First-principles data

Q: What does DFT-PBE give for NaAgTa2O6 [R3] (at 2 GPa)?
A: The mh* (harmonic average over directions) is 2.007 m₀.

Q: What does TPSS give for Nb2W3C2N3 [Pm]?
A: The electronic DOS in a window of about ±0.2 eV centered on the Fermi energy is 0.176 states/eV per atom.